{"formula": "MgO", "sg": "Fm-3m", "case": "N on O's site next to a vacancy of O, charge 0, spin 1/2, about C2v symmetry", "xc": "r²SCAN on HSE06 geometries", "total spin population on the Mg atoms [electrons]": 0.72, "total spin population on the N atoms [electrons]": 0.06, "total spin population on the O atoms [electrons]": 0.21}